Calculated properties

| formula | space group | case | method | abs(S) at n_h = 10¹⁸ cm⁻³ (same model) [uV/K] | percentage of hole resistivity due to acoustic phonon scattering (rounded to the nearest 5%) [%] | hole DOS effective mass from the HSE06 band structure [m_e] |
|---|---|---|---|---|---|---|
| P2SrZn2 | P-3m1 | carriers: both | PBEsol, with HSE06's band energies | 390 | 5 | 0.48 |